DFT results

Formula  Symmetry  System  Theory  Result
In2GaAlAs4  P3m1  on the lattice of In2GaAlP4  r2SCAN  mean nearest-neighbour distance 2.436 Å; mean As-site bond distance (CN = 4) 2.466 Å
MgZn<sub>6</sub>In  No. 187  constrained to the MgCu<sub>6</sub>In lattice  r2SCAN  mean nearest-neighbour distance 2.601 Å; mean Zn-site bond distance (CN = 12) 2.662 Å
Ni<sub>2</sub>AuAg  No. 225  constrained to the Ni<sub>2</sub>AuSn lattice  r2SCAN  mean nearest-neighbour distance 2.656 Å; mean Ag-site bond distance (CN = 8) 2.656 Å
Ga<sub>3</sub>P<sub>2</sub>As  No. 156  (0001) plane strained biaxially by +3%, remaining dimensions unchanged  r2SCAN  mean nearest-neighbour distance 2.405 Å; shortest As–neighbor distance in the first coordination shell 2.467 Å; largest As–ligand distance in the first coordination shell 2.471 Å
Y<sub>4</sub>Sn<sub>2</sub>N  No. 139  constrained to the Y<sub>4</sub>Ge<sub>2</sub>N lattice  r2SCAN  mean nearest-neighbour distance 2.540 Å; mean Sn-site bond distance (CN = 9) 3.178 Å
AlBAs<sub>2</sub>  No. 115  (100) plane strained biaxially by -3%, remaining dimensions unchanged  r2SCAN  mean nearest-neighbour distance 2.193 Å; shortest As–neighbor distance in the first coordination shell 2.099 Å; largest As–ligand distance in the first coordination shell 2.362 Å
GaAl<sub>5</sub>As<sub>6</sub>  No. 115  constrained to the GaAl<sub>5</sub>P<sub>6</sub> lattice  r2SCAN  mean nearest-neighbour distance 2.368 Å; mean As-site bond distance (CN = 4) 2.368 Å
Al2NP  Pmn21  +2% biaxial strain in the (001) plane, other dimensions held  r2SCAN  mean nearest-neighbour distance 2.040 Å; shortest N–neighbor distance in the first coordination shell 1.938 Å; largest N–ligand distance in the first coordination shell 2.058 Å
ZnBi<sub>2</sub>Te  No. 160  constrained to the ZnSb<sub>2</sub>Te lattice  r2SCAN+D3(BJ)  mean nearest-neighbour distance 2.714 Å; first-shell ⟨d⟩ at the Bi site 2.931 Å
CaScCu<sub>2</sub>Si<sub>2</sub>  No. 164  constrained to the CaScCu<sub>2</sub>Ga<sub>2</sub> lattice  r2SCAN  mean nearest-neighbour distance 2.660 Å; mean Si-site bond distance (CN = 10) 2.837 Å
LaAu<sub>2</sub>AgAl<sub>2</sub>  No. 164  constrained to the SrAu<sub>2</sub>AgAl<sub>2</sub> lattice  r2SCAN  mean nearest-neighbour distance 2.749 Å; mean La-site bond distance (CN = 14) 3.500 Å
AlCo<sub>3</sub>Pt<sub>2</sub>  No. 10  constrained to the FeCo<sub>3</sub>Pt<sub>2</sub> lattice  PBEsol  mean nearest-neighbour distance 2.535 Å; mean Al-site bond distance (CN = 12) 2.569 Å
Y<sub>2</sub>ScAg  No. 99  constrained to the Y<sub>2</sub>ScZn lattice  r2SCAN  mean nearest-neighbour distance 3.098 Å; mean Ag-site bond distance (CN = 12) 3.176 Å
AgCd<sub>2</sub>AlS<sub>4</sub>  No. 121  constrained to the AgHg<sub>2</sub>AlS<sub>4</sub> lattice  r2SCAN  mean nearest-neighbour distance 2.378 Å; mean Cd-site bond distance (CN = 4) 2.549 Å
WGe2  P6222  on the lattice of CrGe2  r2SCAN  mean nearest-neighbour distance 2.564 Å; mean W-site bond distance (CN = 10) 2.635 Å
Zr2SSeTe2  P3m1  -3% biaxial strain parallel to (0001), zero out-of-plane strain  r2SCAN+rVV10  mean nearest-neighbour distance 2.696 Å; shortest Te–neighbor distance in the first coordination shell 2.887 Å; largest Te–ligand distance in the first coordination shell 2.898 Å